Formula; Symmetry; Method; Result
triclinic CaC2O4·3H2O; No. 2; r²SCAN + spin-orbit coupling; "spin-orbit-induced spin splitting in the valence band 0.00 meV; valence-band linear Rashba/Dresselhaus spin-splitting coefficient 0.00 eV Å; conduction-electron spin splitting 0.00 meV; linear spin-splitting coefficient of the conduction band 0.00 eV Å"
orthorhombic O8U3; No. 63; r²SCAN+U; "electron density-of-states effective mass 46 m_0; conduction band effective density of states N_c at 300 K 7.7e+21 cm⁻³; spacing of the two lowest conduction bands in the spin channel of the CBM 0.00 eV; effective hole mass for density of states calculations 36 m_0; hole effective density of states (Nv) at 300 K 5.5e+21 cm⁻³; energy separation to the next valence band of the same spin 0.00 eV"